Simulation summary

We ran r2SCAN on the (112) face of LaNiRhGa2 in P4/nmm (NM calculation) and found that its E_surf is 1.30 J m-2.
We ran r2SCAN on the (11-20) surface of KZnSb in P63/mmc and found that its E_surf is 0.47 J m-2.
We ran PBEsol on Ca2Ge3O8 in C2/m (face: (1 0 0)) and found that its {100} Wulff area fraction is 7 %.
We ran r2SCAN with spin-orbit coupling on MgHgTe2 in R3m and found that its E_inv (r2SCAN, negative for inverted bands) is 0.42 eV.
When AgPbSbTe3 in P3m1 is calculated with r2SCANh, the formation energy is -0.22 eV per atom.
We ran r2SCAN on the (061) surface of Fe5Ir7 in Cmmm and found that its E_vac − E_F is 5.11 eV.
When Cu6Al5 in Cmm2 is calculated with r2SCAN, the shear modulus G is 72 GPa and the elastic modulus (E) is 183 GPa.
We ran r2SCAN on Li2Sr3Bi4O12 in P1 (NM calculation) and found that its formation energy is -1.86 eV per atom.